## adsorbed Cr monomer at a type-B step (triangular microfacet) on Pd(111)
transition-state theory on PBEsol results
remark: the same calculation in r2SCAN+rVV10 missed its lab check on barriers; the adatom is metastable, as it's lower once it enters or rearranges the surface; the prefactor is assumed, and may be tenfold off; only a scale, as the barrier is under 3 kT
single-path rate of adatom descent at the step via atomic exchange at 400 °C: 2.1e+11 s⁻¹

## monoclinic HfO2 (space group P21/c), W on Hf's site next to a vacancy of O, on the O site with 3 Hf neighbours at a mean 2.08 Å, net spin 2 μB at charge 0 and 3 μB at charge -1, in a metastable form at charge 0
r²SCAN results
remark: from an extrapolated curve; such barriers missed their lab check, and real ones can be far lower
classical thermal barrier for electron capture from the 1D configuration-coordinate model, starting charge state 0: 0.01 eV

## otherwise Cl-passivated Ge(001)-(2×1) surface, band of the antisymmetric deformation of SiH3 bonded to Ge (2 modes per cell) at the reacting site after the step SiH4(g) → SiH3* + H* (at the two atoms of one dimer (bare Ge and bare Ge)), 2.6 nm² per periodic cell
PBEsol results
remark: the product may have lower forms
intensity-weighted centroid of the harmonic frequencies: 875 cm^-1

## reaction Hf(N(CH3)2)4(g) + 2 SiH4(g) → HfSi2(s) + 4 CH3NCH2(g) + 6 H2(g)
RPBE//rev-vdW-DF2 results
remark: this method missed its lab check, putting depositions too far uphill
ΔE_rxn (electronic): 4.16 eV
Δ_rG at 200 °C, p_i = 1 bar for every gas: -0.87 eV
Δ_rG at 300 °C, p_i = 1 bar for every gas: -1.76 eV
Δ_rG at 400 °C, p_i = 1 bar for every gas: -2.65 eV

## OH-terminated α-cristobalite SiO2(101) with 4.9 single Si-OH groups per nm², band of the O-H stretch of weakly hydrogen-bonded OH bonded to Si (the lower in wavenumber of 2 such; one mode per cell) at the reacting site before the step O-H* + Ru(EtCp)(dmpd) → O-Ru(EtCp)* + Hdmpd (dmpd = 2,4-dimethylpentadienyl), 1.6 nm² per periodic cell
r²SCAN+rVV10 results
remark: not checked against measurements
IR intensity per cell from the dynamic dipole normal to the surface: 18 km/mol

## β-Si3N4(0001) at surface densities of 6.0 F nm⁻² and 6.0 NH nm⁻², etch step (*N)2(*NH)SiF + HF(g) + H2O(g) → (*N)(*NH)SiF2 + *NH + H2O(g) (HF breaking the Si-N back bond (to *N), with H2O as the proton's relay), A_cell = 1.50 nm²
HSE06-D3(BJ)//r²SCAN+rVV10 results
remark: one edge is a state of the slab's back
computed E_g of the thin slab before reaction, surface states included: 4.98 eV
vacuum-aligned HOMO level of the starting slab: -6.93 eV
E_LUMO − E_vac of the slab before reaction: -1.95 eV
computed thin-slab E_gap incl. surface states after reaction and desorption of any volatile product: 5.03 eV
vacuum-referenced energy of the slab's highest occupied state after reaction and desorption of any volatile product: -6.92 eV
bottom of the slab's unoccupied states relative to vacuum at the end of the step, with any evolved gas removed: -1.89 eV

## hexagonal molybdenum phosphide (MoP) (space group P-6m2), vacancy-mediated Pd diffusion, substitutional on the P site, paired with a P vacancy, chemical potentials limited by the elemental phases or spontaneous vacancy formation, competing compounds neglected
PBEsol on r²SCAN geometries results
remark: the same calculation in r2SCAN missed its lab check; diffusion in real samples may be far faster
Q with thermal equilibrium vacancies (Mo-rich limit): 3.37 eV
Q with thermal equilibrium vacancies (P-rich limit): 4.90 eV

## amorphous Ga-Zn oxide (Ga:Zn = 1:5), O atom (bonded to 4 Zn; 2.84 Å from the defect) at an O vacancy with one H 2.8 Å away (charge -1; as H on metal; the missing O was bonded to 1 Ga and 2 Zn; the metals nearest to the vacant site are Zn at 1.5 Å, Ga at 1.6 Å, Zn at 1.9 Å, Zn at 3.2 Å and Zn at 3.5 Å)
HSE06 on r²SCAN geometries results
remark: such values missed their lab check; a learned potential made the glass; metals trap two of the electrons, and in HSE06 such forms are almost never as stable as charge +1; the sign means little, as η is near 1
C_Q(¹⁷O): -2.16 MHz

## hydroxylated monoclinic ZrO2(001), with 7.5 bridging OH per nm², O atom (in C4H10AlO; bonded to C and Al, and to Zr of the surface) of the adsorbed product of the step O-H* + AlMe2(OiPr) → O-AlMe(OiPr)* + CH4, coverage 0.93 per nm²
HSE06 ΔSCF on r²SCAN+rVV10 geometries results
remark: not checked against measurements; the product may have lower forms
O 1s binding energy shift relative to O bonded to C and Al in gas-phase AlMe2(OiPr): -0.72 eV

## monoclinic (P21/c) HfO2 with N on 1.56% of the anion sites and H on 1.56% of the anion sites, stress-free, Hf32O62NH cell
PBEsol results
average low-frequency dielectric constant at constant strain: 18.2
minimum principal static dielectric constant (clamped, constant strain): 15.2
ε_2^S (static, ε_1^S ≤ ε_2^S ≤ ε_3^S, principal values): 18.9
largest principal static ε_r at constant strain: 20.4

## Ga-Zn-O in the amorphous phase (Ga:Zn at. ratio 5:1), H atom (no metal; nearest O at 2.62 and 2.70 Å; H at 0.746 Å) at an O vacancy with two H 2.3 and 2.4 Å away (charge +1; as H2; the missing O was bonded to 3 Ga; the metals nearest to the vacant site are Ga at 1.7 Å, Ga at 2.6 Å, Ga at 2.8 Å, Ga at 2.9 Å and Ga at 3.4 Å)
HSE06 on r²SCAN geometries results
remark: not checked against measurements; a learned potential made the glass; this form is never the stable one in HSE06
¹H isotropic hyperfine parameter a: 10.2 MHz
¹H hyperfine coupling tensor principal component (smallest in magnitude): 8.3 MHz
intermediate-magnitude principal value of the ¹H hyperfine tensor: 8.9 MHz
largest-magnitude principal value of the ¹H hyperfine tensor: 13.4 MHz

## aqueous conversion of [Ru(C2H6O7P2)(H2O)4] (octahedral, singlet, ligand bound by 2 phosphoryl O, protonated at alcohol O and phosphoryl O ×2) to [Ru(C2H6O7P2)(H2O)5] (octahedral, singlet, ligand bound by 1 phosphoryl O, protonated at alcohol O and phosphoryl O ×2), balanced by liquid water; ligand, in any protonation state: 1-hydroxyethane-1,1-diphosphonate
ωB97M-V/SMD//B3LYP-D4 with 12 explicit outer waters and a learned potential's vibrations results
remark: not checked against measurements; unsure by about 10 kJ/mol
Gibbs energy change under standard-state conditions at 25 °C: 18.0 kJ mol⁻¹